DFT results

cubic IrNi$_7$ (Fm$\bar{3}$m, no. 225), In-for-Ir substitution, 1/4 substitution
functional: DFT-HSE06
mean density of states in a window of roughly ±0.4 eV centred on E$_F$: 0.291 states/eV per atom
spin polarization P close to the Fermi level: -35.09 %
largest atomic spin magnetic moment: 1.143 μB

monoclinic FeF$_2$ (iron difluoride) (C2/m, no. 12), (110) facet, film 6.5 angstroms in thickness
functional: WC
remark: not the ground state; doubtful: it includes the strain energy of another functional's geometry
surface formation energy: 0.5 J/m^2

orthorhombic Ba$_4$GaO (Pmn2$_1$, no. 31), neutral vacancy on the O sublattice, 24-atom supercell, referenced to the pure elements
functional: r2SCAN+D3(BJ)
ΔE$_f$: 5.5 eV

tetragonal MnCo$_3$Al$_4$ (110) surface (P4/mmm, no. 123), film 8.0 angstroms in thickness
functional: DFT-PBEsol
total magnetic moment per atom: 0.3 μ_B/atom

TaNb2VN4 (P-6m2), neutral Ta-on-V antisite, 32-atom cell, from the pure elements
functional: DFT-HSE06
remark: doubtful: it includes the strain energy of another functional's geometry
ΔE$_f$: -0.6 eV

trigonal Co$_2$Si$_3$ (P$\bar{3}$m1, no. 164)
functional: DFT-r2SCAN
mean density of states in a window of roughly ±0.2 eV centred on E$_F$: 0.299 states/eV per atom

YCoSn (Pnma), (100) surface, 3.6 Å film
functional: HISS+SOC
calculated smallest valence-to-conduction band gap at the same k-point: 0.716 eV

monoclinic Y$_2$Cr$_2$C$_3$ (C2/m, no. 12), N-for-C substitution (3-fold site), 1/12 substitution
functional: DFT-HSE06
mean density of states in a window of roughly ±0.4 eV centred on E$_F$: 0.373 states/eV per atom

triclinic BaNi$_3$Ga$_2$ (P$\bar{1}$, no. 2), Sr-for-Ba substitution, 1/4 substitution
functional: DFT-r2SCAN
cell length a: 4.203 Å
unit-cell edge length b: 7.527 Å
⟨d$_{NN}$⟩ (dopant site, 16-fold coordination): 3.500 Å
lattice volume change on a per-atom basis: -1.879 %

rhombohedral Sc$_2$Ru$_3$Ni (R$\bar{3}$m, no. 166), Zr-for-Sc substitution, 1/8 substitution
functional: DFT-HSE06
mean density of states in a window of roughly ±0.4 eV centred on E$_F$: 0.466 states/eV per atom

tetragonal Y$_3$ScIn$_4$ (P4/mmm, no. 123)
functional: MACE-MPA-0 (machine-learned potential)
bulk modulus B: 61 GPa

tetragonal CsNaSb (100) surface (I4/mmm, no. 139), film 10.9 angstroms in thickness
functional: r2SCAN+rVV10
surface formation energy: 0.4 J/m^2

monoclinic V$_2$CdCl$_6$ (C2/m, no. 12), 2D slab, 1 ML
functional: rVV10
remark: not the ground state
conduction-band effective mass: 0.75 mₑ

orthorhombic Sc$_2$InN$_3$ (Pmmm, no. 47), neutral native N interstitial, 24-site supercell
functional: B1WC
calculated ε(lowest unoccupied) − ε(highest occupied): 0.835 eV
total spin moment m$_s$ of the cell: 1 μB
largest atomic spin magnetic moment: 0.248 μB

Sr2ZnGeN (P21/m)
functional: PET-OMat-S (machine-learned potential)
lowest optical phonon frequency at Γ (imaginary shown as negative): 54.05 cm⁻¹

tetragonal SrRuAgP (P4/nmm, no. 129)
functional: DFT-HSE06
mean density of states in a window of roughly ±0.4 eV centred on E$_F$: 0.294 states/eV per atom

orthorhombic gersdorffite (nickel arsenide sulfide), (100) facet, film 5.6 angstroms in thickness
functional: PBEsol+DMFT
calculated energy band gap: 0.0 eV

Mn2Hf3S8 (C2/m)
functional: DFT-PBEsol
total magnetic moment per atom: 0.8 μ_B/atom

hexagonal Zn$_3$SeTe$_2$ (10$\bar{1}$0) surface (P6$_3$mc, no. 186), film 7.2 angstroms in thickness
functional: DFT-HSE06
ionization energy: 5.8 eV

hexagonal Ag$_2$PdSn (P$\bar{6}$m2, no. 187)
functional: DFT-r2SCAN
average volume per atom: 19 Å³/atom

BiIn2SbTe6, sheet
functional: TASK
remark: doubtful
ionization energy: 5.1 eV

monoclinic Hf$_4$ZrS$_4$Se$_6$ (Cm, no. 8), 2D slab, 1 ML
functional: HISS
ionization energy: 6.7 eV

trigonal RuCo$_3$ (10$\bar{1}$0) surface (P$\bar{3}$m1, no. 164), film 4.4 angstroms in thickness
functional: DFT-r2SCAN
total magnetic moment per atom: 1.5 μ_B/atom

orthorhombic MnPt$_2$Zn$_8$ (010) surface (Immm, no. 71), film 10.5 angstroms in thickness
functional: HISS
remark: not the ground state; doubtful
spin polarization P close to the Fermi level: 4.95 %

cubic NbMo$_2$ (Fd$\bar{3}$m, no. 227)
functional: DFT-HSE06
formation energy from the elements: 0.1 eV per atom

tetragonal AgHg$_2$AlSe$_4$ (100) surface (I$\bar{4}$2m, no. 121), film 12.0 angstroms in thickness
functional: PBEsol+D3
ionization energy: 5.8 eV

monoclinic Mn$_2$VPO$_7$ (Cm, no. 8), Al-for-Mn substitution, 1/8 substitution
functional: r2SCAN+rVV10
total spin moment m$_s$ of the cell: 36 μB
largest atomic spin magnetic moment: 4.282 μB

orthorhombic CsKAgSb (110) surface (Ama2, no. 40), film 5.1 angstroms in thickness
functional: HISS
electron affinity (EA): 1.7 eV

monoclinic Ba$_5$CaO$_6$ (C2/m, no. 12)
functional: MACE-MPA-0 (machine-learned potential)
bulk modulus B: 67 GPa

hexagonal Sc$_6$ZnBi$_2$ (P$\bar{6}$2m, no. 189), neutral H at an interstitial site, 27-site supercell
functional: DFT-r2SCAN
mean density of states in a window of roughly ±0.4 eV centred on E$_F$: 1.087 states/eV per atom

monoclinic ZrSi$_2$ (zirconium disilicide) (C2/c, no. 15), Sn-for-Zr substitution, 1/10 substitution
functional: DFT-HSE06
remark: doubtful: it includes the strain energy of another functional's geometry
substitution energy: 5.4 eV

rhombohedral CdCN$_2$ (cadmium carbodiimide) (R$\bar{3}$m, no. 166), vanadium-for-Cd substitution, 25% V-doped
functional: DFT-HSE06
cell length a: 3.498 Å
c: 14.41 Å
⟨d$_{NN}$⟩ (dopant site, 6-fold coordination): 2.243 Å
lattice volume change on a per-atom basis: -4.480 %